HSE06 on r2SCAN geometries run on amorphous InGaZnO4 of low density (4.75 g/cm³), O atom (bonded to 2 In and 1 Zn; 3.77 Å from the defect) at an O vacancy (charge +2; the missing O was bonded to 1 In, 1 Ga and 1 Zn; nearest metals Ga at 2.1 Å, In at 2.5 Å, Zn at 2.5 Å, In at 3.3 Å and Ga at 3.4 Å) (remark: such values missed their lab check; a learned potential made the glass) finished: ¹⁷O C_Q = 4.85 MHz